At the LAK on r2SCAN geometries level, a Ga atom (bonded to 4 O; 3.28 Å from the defect) at interstitial H (charge -1; as a hydroxyl; nearest metals Zn at 2.3 Å, Zn at 2.5 Å, Zn at 2.6 Å, In at 2.7 Å and Ga at 3.3 Å) in amorphous form of InGaZnO$_4$ (remark: such values missed their lab check; a learned potential made the glass; it may ionize in a larger cell; metals trap two of the electrons, and in HSE06 such forms are almost never as stable as charge +1) shows a ⁷¹Ga QCC (C_Q) of -17.2 MHz. At the DFT-r2SCAN level, a Ga atom (bonded to 5 O; to 4 O without the defect; 3.37 Å from the defect) at an O vacancy (charge +2; the missing O was bonded to 3 Ga; nearest metals Ga at 2.1 Å, Ga at 2.1 Å, Ga at 2.3 Å, Ga at 2.7 Å and Ga at 3.1 Å) in amorphous form of Ga$_2$O$_3$ (remark: such values missed their lab check; a learned potential made the glass) shows a ⁷¹Ga QCC (C_Q) of 21.5 MHz and an electric field gradient asymmetry parameter of 0.28.